Calculated properties

derived from HSE06, and from the study of doping limits (r2SCAN, against HSE06's band edges) predicts that 4H-Ge has an energy difference between the n-type and p-type doping limits of 2.78 eV.